{"formula": "cotunnite-type SrH2(102)", "xc": "r²SCAN+rVV10", "ionization potential (IP) [eV]": 5.13}
{"formula": "SrH4P2O6", "sg": "P-1", "case": "(001) surface", "xc": "r²SCAN+rVV10", "ionization potential (IP) [eV]": 6.54}
{"formula": "Sb2TeI(0001)", "sg": "R-3m", "xc": "r²SCAN+rVV10", "ionization potential (IP) [eV]": 4.67}
{"formula": "Zr3WN6(111)", "sg": "Ia-3", "xc": "r2SCAN meta-GGA", "ionization potential (IP) [eV]": 5.34}
{"formula": "Mg2OsH4(110)", "sg": "Cmcm", "xc": "r²SCAN+rVV10", "ionization potential (IP) [eV]": 3.45}
{"formula": "MgAl2GeN4(102)", "sg": "I-42m", "xc": "r2SCAN meta-GGA", "ionization potential (IP) [eV]": 5.13}
{"formula": "rocksalt MgS(100)", "xc": "r²SCAN+rVV10", "ionization potential (IP) [eV]": 5.72}
{"formula": "NaAgCdS2(11-20)", "sg": "P3m1", "xc": "r²SCAN+rVV10", "ionization potential (IP) [eV]": 5.26}
{"formula": "BaSiF6(11-20)", "sg": "R-3m", "xc": "r2SCAN meta-GGA", "ionization potential (IP) [eV]": 9.11}
{"formula": "Ba2Ir3O8(100)", "sg": "C2/m", "xc": "r2SCAN meta-GGA", "ionization potential (IP) [eV]": 1.64}
{"formula": "SrSiN2", "sg": "P21/c", "case": "(100) surface", "xc": "r²SCAN+rVV10", "ionization potential (IP) [eV]": 2.34}
{"formula": "Ga2Si2O7(110)", "sg": "C2/m", "xc": "r2SCAN meta-GGA", "ionization potential (IP) [eV]": 8.25}
{"formula": "BaCaMgP2(130)", "sg": "Cmc21", "xc": "r²SCAN+rVV10", "ionization potential (IP) [eV]": 3.11}
{"formula": "LiCaSb(210)", "sg": "Pnma", "xc": "r2SCAN meta-GGA", "ionization potential (IP) [eV]": 4.30}
{"formula": "NaCaBr3(0001)", "sg": "R-3", "xc": "r2SCAN meta-GGA", "ionization potential (IP) [eV]": 8.14}
{"formula": "Cs2Li2SiO4(001)", "sg": "P-1", "xc": "r2SCAN meta-GGA", "ionization potential (IP) [eV]": 2.74}